G0W0+BSE run on Co1 I1 S1 (space group C2/m, No. 12), sheet, 1 layer finished: EB of the lowest-lying direct exciton = 0.409 eV, EX (lowest bright state) = 1.058 eV
AM05 run on Cu1 Hf1 Ni2(100) slab (space group I4/mmm, No. 139), 7.5 Å film (remark: doubtful: it includes the strain energy of another functional's geometry) finished: surface energy = 2.62 J m-2